r²SCAN+rVV10//rev-vdW-DF2 predicts that isomerization of the cyclic adsorbate cyclo[CCCCHCHCH]* to ring-opened CCHCHCHCC* on Ru(10-15) (remark: not checked against measurements) has a reaction energy with each species adsorbed separately of -1.15 eV.